{"formula": "glassy InGaZnO4", "case": "Ga atom (neighbours O at 1.83, 1.83, 1.87 and 1.88 Å; nearest metal Ga at 2.96 Å; 2.4 Å from the defect) at interstitial H (charge +1; as a hydroxyl; nearest metals Ga at 2.4 Å, Zn at 2.5 Å, Zn at 2.7 Å, Zn at 2.8 Å and Ga at 3.0 Å)", "xc": "HSE06 ΔSCF on r2SCAN geometries", "remark": "not checked against measurements; a learned potential made the glass; without the cell's charged background, about 0.2 eV higher per unit of positive charge", "Ga 2p core-level binding energy shift relative to the Ga average in the defect-free film [eV]": 0.52}